Calculated properties

[SCAN] Hf5In3 (space group P63/mcm), neutral Hf self-interstitial, 32-atom supercell, In-rich conditions (remark: doubtful: it includes the strain energy of another functional's geometry): formation energy = 1.9 eV
[PET-MAD-S 1.6+D3(BJ) (machine-learned potential)] Ga3In5Se5Te3 (space group P1), neutral Te-site vacancy (site 3 of 3), vs. pure elements, 32 atoms/cell: formation energy = 2.3 eV
[LDA] GaAl2N3 (space group I-4m2), neutral N vacancy (next to 2 Al and 2 Ga), 54-atom cell, from the pure elements (remark: doubtful: it includes the strain energy of another functional's geometry): formation energy = 5.3 eV
[r²SCAN] As2NbSi2Ti (space group P4mm), neutral As-site vacancy (next to 4 As, 4 Nb and 1 Ti), vs. pure elements, 24 atoms/cell: formation energy = 2.9 eV
[PET-MAD-S 1.6 (machine-learned potential)] Pt5SSe8Te (space group P3m1), neutral S-on-Pt antisite (site 1 of 5), 45-atom cell, from the pure elements (remark: doubtful: it includes the strain energy of another functional's geometry): formation energy = 2.7 eV
[GAM] As2Ga6PSb3 (space group Cm), neutral Sb self-interstitial, vs. pure elements, 36 atoms/cell (remark: doubtful: it includes the strain energy of another functional's geometry): formation energy = 4.0 eV
[PET-OMat-S (machine-learned potential)] Pt2RhSc (space group P4/mmm), neutral Pt-site vacancy, vs. pure elements, 32 atoms/cell: formation energy = 2.3 eV
[HSE06] Sc3Ge2 (space group R-3), neutral Sc interstitial, 30-atom cell, Sc-rich (remark: doubtful: it includes the strain energy of another functional's geometry): formation energy = 0.9 eV
[PBEsol] Al3AsGaSb3 (space group R3m), neutral Al-on-As antisite, vs. pure elements, 32 atoms/cell: formation energy = 2.7 eV
[vdW-DF-C09] CdZn3S2Se2 (space group R3m), neutral Cd vacancy, 32-atom cell, from the pure elements (remark: doubtful: it includes the strain energy of another functional's geometry): formation energy = 3.4 eV
[r²SCAN+rVV10] Cl6CoTc (space group P-31m), neutral Tc-on-Cl antisite, vs. pure elements, 24 atoms/cell (remark: doubtful): formation energy = 4.6 eV
[r²SCAN] InGaWO6 (space group P-421m), neutral Ga-on-W antisite, 36-atom cell, from the pure elements (remark: doubtful): formation energy = 7.7 eV
[SevenNet-l3i5 (machine-learned potential)] Cd4S5TeZn2 (space group Cm), neutral Cd-site vacancy (site 2 of 4), vs. pure elements, 24 atoms/cell: formation energy = 2.7 eV
[r²SCAN] C3Si5 (space group P3m1), neutral C self-interstitial, 32-atom supercell, Si-rich conditions: formation energy = 2.0 eV
[PBEsol] Br4HgLi2 (space group P-42m), neutral Li-site vacancy, vs. pure elements, 28 atoms/cell: formation energy = 4.1 eV
[HSE06] BaCuN (space group P-1), neutral interstitial O atom, vs. pure elements, 36 atoms/cell: formation energy = -0.9 eV